{"compound": "C dangling bond bonded to three Si atoms near the interface between nitrided SiO2 and the polar faces of 4H-SiC", "system": "1.0 Å into the 4H-SiC from interface 2, the C face, (000-1), of 4H-SiC against nitrided SiO2", "method": "TASK", "remark": "one site in one model; the same calculation in HSE06 failed its lab check", "effective correlation energy U (negative for negative-U behavior), charge state 0 [eV]": 1.69}
{"compound": "amorphous oxide of Ga and Zn in the atomic ratio 5:1", "system": "O atom (bonded to 3 Ga; 2.80 Å from the defect) at interstitial H (charge -1; as a hydroxyl; nearest metals Ga at 2.4 Å, Ga at 2.4 Å, Zn at 2.9 Å, Ga at 2.9 Å and Ga at 3.3 Å)", "method": "HSE06 on r2SCAN geometries", "remark": "such values missed their lab check; a learned potential made the glass; metals trap two of the electrons, and in HSE06 such forms are almost never as stable as charge +1", "¹⁷O quadrupolar coupling constant C_Q [MHz]": 4.97}
{"compound": "Ge(110) covered with hydrogen except at the reacting site", "system": "band of the symmetric P-H stretch of PH2 bonded to Ge (one mode per cell) at the reacting site after the step PH3(g) → PH2* + H* (at two bonded surface atoms (bare Ge and bare Ge)), slab model with a cell area of 1.4 nm²", "method": "GGA-PBEsol", "remark": "the product may have lower forms", "mean bond distance of the stretching bonds [angstrom]": 1.438}
{"compound": "clean Si(001)-(2×1)", "system": "reaction NH3(g) → NH2* + H* (dissociative adsorption) at the two atoms of one dimer (bare Ge and bare Ge), 2.36 nm² simulation cell", "method": "transition-state theory on RPBE//r2SCAN+rVV10", "remark": "r2SCAN+rVV10 missed its lab check on barriers; the adsorbed state is at another site", "log10 of the rate constant in s⁻¹ from the adsorbed state at 400 °C": 1.1, "log10 of the rate constant in s⁻¹ from the adsorbed state at 600 °C": 3.8, "log10 of the rate constant in s⁻¹ from the adsorbed state at 800 °C": 5.5, "log10 of the rate constant in s⁻¹ from the adsorbed state at 1000 °C": 6.6}
{"compound": "short-circuited Ir(110)/Pca2_1-Hf0.5Zr0.5O2(001)/Ir(110) heterostructure", "system": "8 cation layers thick, ordered alloy, fcc Ir strained to match the film, abrupt interfaces, single domain, polarization relative to cubic fluorite", "method": "r2SCAN+rVV10", "remark": "not checked against measurements", "out-of-plane internal field E_int in the film (positive if parallel to the polarization) [MV/cm]": 0.5}
{"compound": "gas-phase reaction [B(SiMe3)3]2 → 2 B(SiMe3)3", "method": "PBE0-D3(BJ)", "remark": "not checked against measurements; a species has a lower, rearranged form; the dimer is a loose pair", "enthalpy of dissociation at 298 K [kJ/mol]": 65.1, "entropy change of the reaction at 298 K and 1 bar [J/(mol K)]": 235}
{"compound": "Rh(111) with a terrace F density of 9.1 per nm²", "system": "etch step *RhF3 + *F → RhF4(g) (the Rh is an adatom, and takes F from the terrace), in-plane supercell area: 0.99 nm2", "method": "rev-vdW-DF2//r2SCAN+rVV10", "remark": "not checked against measurements; its electronic state is in doubt; r2SCAN+rVV10's magnetism here may be an artefact", "ΔE to the adsorbed final state, prior to desorption [eV]": -0.65, "ΔE_rxn with the product adsorbed in its lowest-energy form found [eV]": -0.66}
{"compound": "amorphous oxide of In and Ga in the atomic ratio 3:1", "system": "Ga atom (bonded to 4 O; 3.76 Å from the defect) (the lower in shift of 2 such) at interstitial H (charge -1; as H on metal; nearest metals In at 1.9 Å, In at 2.0 Å, In at 3.2 Å, In at 3.4 Å and In at 3.5 Å)", "method": "r²SCAN", "remark": "not checked against measurements; a learned potential made the glass; usually not the lowest form at this charge; without the cell's charged background, about 0.2 eV higher per unit of positive charge; with the core hole its sign may differ", "initial-state ΔBE(Ga 1s) vs. the Ga mean in the defect-free film [eV]": -0.26, "initial-state contribution to the Ga 1s binding energy shift, referenced to the same atom with no defect present [eV]": -0.07}
{"compound": "gas-phase reaction W(OEt)6 + NH3 → W(NH2)(OEt)5 + EtOH", "method": "ωB97M-V//PBE0-D3(BJ)", "remark": "not checked against measurements", "298 K reaction enthalpy [kJ/mol]": 52.3, "Gibbs free energy change of the reaction at 298 K and 1 bar [kJ/mol]": 42, "Gibbs free energy change of the reaction at 500 K and 1 bar [kJ/mol]": 33, "Gibbs free energy change of the reaction at 700 K and 1 bar [kJ/mol]": 24}
{"compound": "one yttrium atom on an unsupported 1H-phase MoSe2 monolayer with one selenium vacancy on the upper side", "method": "RPBE on r2SCAN+rVV10 geometries", "remark": "not checked against measurements", "energy barrier for penetration through the sheet from above, measured from the landing site [eV]": 4.97, "Eb(bottom→top) through the sheet, referenced to the landing site [eV]": 2.03}
{"compound": "Se-site Hf in free-standing 2H-WSe2 single layer", "method": "HSE", "remark": "not checked against measurements", "formation energy when neutral (from hcp Hf and solid Se) [eV]": 3.03}
{"compound": "the gas-phase ion-pair formation e⁻ + RuH2F → RuH2⁺ (rearranged) + F⁻ + e⁻", "method": "CCSD(T)//ωB97X-D3(BJ)", "remark": "not checked against measurements; a species has a lower, rearranged form", "thermochemical reaction threshold ΔE(0 K) [eV]": 8.24}
{"compound": "elementary step *Si2H6 + *Cl → *SiH3SiH2 + *HCl on the Si-terminated (011) surface of IrSi (b < a < c setting)", "method": "RPBE//rev-vdW-DF2", "activation energy relative to the separately adsorbed reactants [eV]": 1.25}
{"compound": "SiGe (space group F-43m) doped with 2.2×10²⁰ cm⁻³ Ga occupying 0.926% of the Si sublattice", "system": "chemically ordered alloy, periodic neutral impurities, r2SCAN lattice of the undoped host, spin-orbit coupling neglected", "method": "r²SCAN", "remark": "the same calculation in HSE06 missed its lab check", "theoretical hole-induced band gap change in the pristine host (jellium model, equal carrier density) [eV]": 0.005, "m*h,opt of the undoped host at matched carrier density with jellium compensation [m_e]": 0.288, "unscreened plasma energy of the undoped host at the same hole concentration with a jellium background [eV]": 1.02}
{"compound": "HfO2 in the orthorhombic Pbcn structure with 3.12% Ba on the cation sublattice and 1.56% charge-compensating vacancies on the O sublattice", "system": "film constrained in plane to the (001) net of the polar phase, biaxially strained by -1%, own lowest-energy orientation, alloy modeled by one Hf31BaO63 SQS", "method": "r2SCAN+rVV10", "remark": "not checked against measurements", "minimum pseudocubic lattice parameter [angstrom]": 4.969, "bpc (apc ≤ bpc ≤ cpc) [angstrom]": 5.200, "longest pseudocubic lattice constant [angstrom]": 5.658}
{"compound": "bare platinum(111)", "system": "HfCl4 adsorbed on a full inhibitor layer of acetylacetone (enol) (bound by Hacac → C5H7O2* + ½ H2; 2.4 per nm²), 1.67 nm² periodic slab model", "method": "r2SCAN+rVV10", "d(Cl_ads–Pt_surf), shortest [angstrom]": 2.65, "d_min(Hf_molecule–O_inhibitor) [angstrom]": 2.12, "height of the precursor's Hf relative to the undisturbed layer's topmost non-H atom [angstrom]": 0.9, "net Bader charge on the adsorbed molecule [e]": -0.02}
{"compound": "H2O2-induced oxidation in water of the Si–Ge linkage in a SiH(GeH3)2–GeH3 cluster representing SiGe", "system": "oxidation by a one-step mechanism, 1 mol dm⁻³ etchant, 3 explicit water molecules added", "method": "ωB97M-V/C-PCM//B3LYP-D4", "remark": "this method missed its lab check", "G(reactant complex) − G(separated reactants) at 25 °C [kJ/mol]": 41.5, "Gibbs energy of the transition state relative to the separated reactants (Si-O forms, Ge-O forms, Si-Ge breaks, O-O breaks and 3 H transfers, 25 °C) [kJ/mol]": 154.7, "relative Gibbs energy of the post-reaction complex (25 °C, separated reactants as zero) [kJ/mol]": -371.6}
{"compound": "amorphous In2O3", "system": "O atom (of a hydroxyl; neighbours In at 2.16 Å (which has 5 O), In at 2.33 Å (5 O), In at 2.34 Å (6 O); H at 0.967 Å; 0.97 Å from the defect) at interstitial H (charge +1; as a hydroxyl; nearest metals In at 2.7 Å, In at 2.7 Å, In at 2.7 Å, In at 2.8 Å and In at 2.9 Å)", "method": "r²SCAN", "remark": "such values missed their lab check; a learned potential made the glass", "¹⁷O quadrupolar coupling constant C_Q [MHz]": -6.33, "quadrupolar asymmetry parameter ηQ": 0.12}
{"compound": "wurtzite BeO", "system": "P substitutional on O, q = -1, defect density 1×10²⁰ cm⁻³, without phonon-carrier scattering, orientational average", "method": "HSE06 (partly with r2SCAN force constants) + T-matrix and Boltzmann transport", "remark": "the same calculation in r2SCAN missed its lab check on dopants that give free carriers; the defect's scattering is probably a little low; the change in the bonds probably reaches beyond the atoms calculated", "κL (300 K, defect IFC perturbation only) [W m⁻¹ K⁻¹]": 206}
{"compound": "aqueous cleavage of the Al-N bond of Al(OH)2(H2O)-NHAl(OH)2(H2O) (a cluster model of AlN) by NH2OH (by its O)", "system": "with 3 extra explicit water molecules and 1 M etchant, route where the new group first attaches to the metal", "method": "r2SCAN-D4/SMD//B3LYP-D4", "remark": "this method missed its lab check; the metal has fewer neighbors than in many solids, so may react far more easily than its film; the metal may hold too few waters; ωB97M-V's barriers on metals are below measured ones; forms with a further bridge, which can be much lower, were left out", "Gibbs free energy barrier at 25 °C (largest rise from the reactants or any preceding minimum) [kJ/mol]": 56.6, "log10(k_Eyring/s⁻¹) per bond at 25 °C with 1 mol/L etchant": 2.9}
{"compound": "SiMe3Cl adsorbed on amorphous Al2O3 with 7.2 OH per nm²", "system": "intact molecule, surface coverage 0.90 nm^-2", "method": "rev-vdW-DF2//r2SCAN+rVV10", "remark": "not checked against measurements; one small patch, and a learned potential made the glass; the surface is metastable, as it has a lower form; at best metastable, as a reacted form is lower in r2SCAN+rVV10", "adsorption energy E_ads (negative = exothermic) [eV]": -0.62}
{"compound": "amorphous Ta2O5 with 4.7 OH per nm²", "system": "reaction [C6H6N]* + Ru(tmm)(CO)3 → [C6H6N]Ru(tmm)(CO)2* + CO (Ru(tmm)(CO)3 = tricarbonyl(trimethylenemethane)ruthenium) at a full inhibitor layer of aniline (bound by aniline + OH* → C6H6N* + H2O; 3.9 per nm²), less one molecule per cell,, 1.27 nm² cell", "method": "rev-vdW-DF2//r2SCAN+rVV10", "remark": "not checked against measurements; from a constrained structure, not a true saddle; one patch of a glass that a learned potential made; the slab has a lower form", "transition-state energy relative to the separated reactants [eV]": 1.93, "ΔE‡ (from the adsorbed state) [eV]": 2.44}
{"compound": "InGaZnO4", "space_group": "#10", "system": "Cr substitutional on Ga, Ga and Zn ordered in rows, charge 0, spin 3/2, about Cs symmetry, nucleus: Ga with 5 O at 1.90 to 2.14 Å, 3.06 Å from the atom with the most spin", "method": "r2SCAN on HSE06 geometries", "remark": "the isotropic part lacks core polarization; in a test radical the isotropic part was over 25% off the all-electron value", "isotropic hyperfine parameter a(⁶⁹Ga) [MHz]": 37.9, "⁶⁹Ga anisotropic hyperfine parameter b (A∥ = a + 2b) [MHz]": 1.14}
{"compound": "step in which adsorbed CH2CHCH2 and adsorbed O react to give adsorbed CH2CCH2 and adsorbed OH on Cu(111)", "method": "optB88-vdW//rev-vdW-DF2", "remark": "not checked against measurements", "reaction energy for separately adsorbed reactants and products [eV]": 0.44}
{"compound": "bare monoclinic ZrO2(-111)", "system": "C atom (bonded to 3 H and Si; one of 3 alike) of intact adsorbed SiMe3(NMe2), coverage 0.75 per nm²", "method": "HSE06 ΔSCF on r2SCAN+rVV10 geometries", "remark": "its lab check passed, but had no case like this", "EB(C 1s) (adsorbate-free surface E_vac = 0, calibrated to one experimental line) [eV]": 289.87}
{"compound": "Cl2 adsorbed on bare InP(110)", "system": "coverage 0.68 per nm², intact", "method": "HSE06-D3//r2SCAN+rVV10", "remark": "the same calculation in r2SCAN+rVV10 missed its lab check; at best metastable, as a reacted form is lower in r2SCAN+rVV10", "adsorption energy E_ads (negative = exothermic) [eV]": -0.45}
{"compound": "first transition state for cleavage of the Si–Sn bond in the SiGeSn cluster model SiH2(OH)-SnH3 by OH⁻ in aqueous solution", "system": "3 further explicit waters, etchant at 1 mol/L, associative path; at this point: Si-O forms and H transfer", "method": "ωB97M-V/SMD//B3LYP-D4", "Si–Sn(leaving group) Wiberg bond index": 0.94, "IAO net charge q(Si) of the central atom [e]": 0.82, "q_IAO(leaving Sn) [e]": 0.46, "Si-O Wiberg bond order (forming bond)": 0.16}
{"compound": "polar dissociation of an isolated SnBrI molecule to SnBr⁺ and I⁻ by electron impact", "method": "CCSD(T)//ωB97X-D3(BJ)", "remark": "not checked against measurements", "thermochemical reaction threshold ΔE(0 K) [eV]": 6.77}
{"compound": "decomposition of adsorbed CoH(PF2)(PF3)2 to adsorbed CoH(PF3)2 and adsorbed PF2 on Al/Co-terminated CoAl(110)", "method": "rev-vdW-DF2", "remark": "this method missed its lab check; the program warned about an electronic state", "transition-state energy relative to the adsorbed reactant [eV]": 0.68}
{"compound": "amorphous In-Ga-Zn oxide (In:Ga:Zn = 2:1:1)", "system": "In atom (neighbours O at 2.05, 2.06, 2.13, 2.14 and 2.20 Å; nearest metal In at 3.20 Å; 2.44 Å from the defect) at interstitial H (charge +1; as a hydroxyl; nearest metals Ga at 2.3 Å, In at 2.4 Å, Ga at 2.5 Å, Ga at 2.8 Å and In at 3.0 Å)", "method": "HSE06 on r2SCAN geometries", "remark": "such values missed their lab check, which had only other elements; a learned potential made the glass; the sign means little, as η is near 1", "¹¹⁵In NQCC (C_Q) [MHz]": 122, "quadrupolar asymmetry parameter ηQ": 0.89}
{"compound": "reaction 3 Ir(C2H4)2Cp(g) + 5/2 Si2H6(g) → Ir3Si5(s) + 3 CpH(g) + 6 C2H4(g) + 6 H2(g)", "method": "ωB97M-V with measured sublimation enthalpies and rev-vdW-DF2's formation energy of the solid", "remark": "this method missed its lab check", "heat of reaction at 298 K (ΔH) [eV]": -5.85}
{"compound": "bare W(110)", "system": "reaction [C6H5N3]* + Mo(CO)6 → [C6H5N3]Mo(CO)5* + CO at a full inhibitor layer of benzotriazole (bound by benzotriazole → C6H5N3*; 2.0 per nm²), 1.48 nm² cell", "method": "r2SCAN+rVV10", "transition-state Mo–N distance (reacting atoms) [angstrom]": 2.94, "transition-state Mo–C distance (reacting atoms) [angstrom]": 2.81}